First-principles data

Compound & Symmetry & Method & Refractive index extrapolated to infinite wavelength & Optical permittivity ε_opt & Optical constant n at 589 nm & Optical birefringence (λ → ∞) & Refractive-index anisotropy at 589 nm & Abbe value \\
\hline
RaV2F6 & P-31m & r²SCAN+U shifted to the HSE06 gap & 1.51 & 2.27 & 1.52 & 0.004 & 0.004 & 68 \\
C13H11N3O2S & P-1 & r²SCAN+rVV10 shifted to the HSE06 gap & 1.82 & 3.30 & 1.87 & 0.233 & 0.262 & 19 \\